crystal & case & method & remark & result \\
\hline
β-phase Si$_3$N$_4$ (10$\bar{1}$0) surface with areal densities of 4.5 NH$_2$/nm² and 4.5 NH/nm² & band of the Si-N stretch of NH2 bonded to Si (2 modes per cell) at the reacting site before the step N-H* + SiMe3(NMe2) → N-SiMe3* + HNMe2, 1.3 nm² supercell & HSE06-D3(BJ) & such values missed their lab check in r2SCAN+rVV10 & harmonic vibrational frequency (intensity-weighted average) 850 1/cm \\
bare AlN(10$\bar{1}$0) surface & ordered monolayer of the amine C10H6F17N (R-NH2 → RNH2*, R = 1H,1H,2H,2H-perfluorodecyl), 2-molecule cell, 2.59 molecules/nm² & optB88-vdW on rev-vdW-DF2 geometries & not checked against measurements; protons moved, so the layer isn't quite the equation's product & SAM formation energy per molecule vs the unfunctionalized surface and gas-phase precursor (negative if exothermic) -3.86 eV \\